Within DFT (LDA), the (1 0 0) facet of Hg2MgTe3 (Cmc21) (film thickness 20.6 Å) (remark: doubtful: it includes the strain energy of another functional's geometry) is found to have a surface energy per unit area of 0.21 J m⁻². Within SevenNet-0 (machine-learned potential), Se substituting for S in AgPS (Pnma) (1 in 8) is found to have a substitution energy E_sub of 0.03 eV.